Ga7AlAs8 [R3, No. 146], Ga-site Si (SiGa) (site 3 of 3), site fraction 1/14 by TASK -> total magnetization of the cell 0.926 μB, largest on-site spin moment 0.091 μB
Mg4CuGa [I422, No. 97], Mg-site In (InMg), site fraction 1/16 by PBEsol -> substitutional energy -0.1 eV
TlO4Br [Pnma, No. 62], (001)-oriented surface, film thickness 7.6 Å by r²SCAN -> mean nearest-neighbour distance 1.833 Å, film thickness measured between the outermost atomic centers 6.858 Å, smallest interatomic separation 1.618 Å
KScS2 [R-3m, No. 166], S-site P (PS), site fraction 1/14 by MACE-MPA-0 (machine-learned potential) -> substitutional energy 2.3 eV
Ni6InSb [P4/mmm, No. 123], neutral vacancy on the Ni sublattice (VNi) (next to 8 Ni and 4 Sb), vs. pure elements, 32 atoms/cell by r²SCAN -> ΔE_f 0.8 eV
Co3Ge4 [C2/m] by HSE06 -> V/N 14 Å^3/atom
Sc5Sb4Te [I4/m, No. 87] by r²SCAN -> E_form -1.2 eV/atom
In2Al3PSb4 [Imm2] by optB88-vdW -> calculated widest gap in the density of states around E_F 0.361 eV, calculated energy gap between occupied and unoccupied states 0.361 eV
Mg2CoBr6 [P-31m], sheet, 2 layers by r2SCAN+rVV10 -> magnetization M 0.3 μB/atom
Ru2O5 [C2/c, No. 15] by r2SCAN+D3(BJ) -> D(E) averaged from about 0.4 eV below to about 0.4 eV above E_F 0.600 states/eV per atom
WRh3 [P6_3/mmc, No. 194], Rh-site Fe (FeRh), site fraction 1/18 by r2SCAN+rVV10 -> substitutional energy 0.6 eV
Ti2Ru [Cmcm], (010) surface, 6.6 Å film by BEEF-vdW -> D(E) averaged from about 0.2 eV below to about 0.2 eV above E_F 1.489 states/eV per atom
Cu3AsSe4 [I-42m, No. 121], Cu-site Sc (ScCu) (site 1 of 2), site fraction 1/12 by TM (remark: doubtful: it includes the strain energy of another functional's geometry) -> substitutional energy -2.3 eV
V2Ti2O7 [P-1, No. 2] by PBEsol -> magnetization M 0.4 μB/atom
InYGa [P-62m] by PET-OMAD-S (machine-learned potential) -> E_form -0.6 eV/atom
MnAl (manganese aluminum) [Pmma, No. 51], (100)-oriented surface, film thickness 14.9 Å by PET-OMat-S (machine-learned potential) -> specific surface energy 1.6 J m⁻²
ScZnCrO4 [Imma, No. 74] by TM -> calculated widest gap in the density of states around E_F 2.018 eV, calculated energy gap between occupied and unoccupied states 2.018 eV
FeCoPd4 [P4/mmm, No. 123], (101)-oriented surface, film thickness 10.5 Å by PET-OMat-S (machine-learned potential) -> specific surface energy 1.8 J m⁻²
RhNiP [P-62m], (10-10) surface, 15.3 Å film by optB88-vdW -> work function 5.0 eV
GeTe2 [C2/c], (001) surface, 14.4 Å film by AM05 -> calculated electronic band gap 0.5 eV; vs observed: GeTe2 (phase not stated): optical gap = 0.84 eV (film, annealed at 80 °C, partly crystallised, Tauc plot)
Sc2Ag2SnS6 [C2/m, No. 12] by PBEsol -> reciprocal of the direction-averaged inverse hole effective mass 0.620 m₀, VRH shear modulus G 18.56 GPa, Young's modulus (Voigt–Reuss–Hill average) 50.31 GPa, ν_H 0.355, longitudinal acoustic velocity (polycrystalline average) 4.228 km/s
Y6PSe3S2 [C2/m, No. 12], neutral Se-on-S antisite defect (SeS), calculated in a cell of 36 atoms by HISS -> D(E) averaged from about 0.4 eV below to about 0.4 eV above E_F 0.314 states/eV per atom
InClBr2 [P1], sheet, 2 layers by HSE06+D3 -> ionisation energy 8.3 eV
Ti2TaW2Mo4 [C2/m, No. 12], (100)-oriented surface, film thickness 19.1 Å by r²SCAN -> mean nearest-neighbour distance 2.662 Å, film thickness measured between the outermost atomic centers 18.11 Å, smallest interatomic separation 2.500 Å
HfGe [Fm-3m, No. 225] by rev-vdW-DF2 -> D(E) averaged from about 0.4 eV below to about 0.4 eV above E_F 0.260 states/eV per atom
ZrRuSb [F-43m, No. 216] by PET-OMat-S (machine-learned potential) -> E_form -0.5 eV/atom
WVS2Te2 [P-6m2, No. 187], vanadium-site Sb (Sb_V), site fraction 1/4 by HSE06 -> total magnetization of the cell 3.553 μB, largest on-site spin moment 1.436 μB
TiPt8 [I4/mmm, No. 139], Pt-site Li (LiPt) (next to 11 Pt and 1 Ti), 4.17% Li-doped by HSE06 -> D(E) averaged from about 0.4 eV below to about 0.4 eV above E_F 0.554 states/eV per atom
Cr5MnSi2 [P-4m2], neutral Mn vacancy, 32-atom cell by LDA -> D(E) averaged from about 0.4 eV below to about 0.4 eV above E_F 0.784 states/eV per atom
NbS2Br2 [C2/m, No. 12], two-dimensional crystal, 1-layer by HSE06+D3 -> calculated smallest direct gap 2.717 eV
MgCd2STe2 [Cm, No. 8], Cd-site Hg (HgCd) (site 3 of 4), site fraction 1/12 by PBEsol -> calculated widest gap in the density of states around E_F 0.703 eV, calculated energy gap between occupied and unoccupied states 0.703 eV
Ta4VGe3 [I4/mcm, No. 140] by PBEsol -> bulk elastic modulus 211 GPa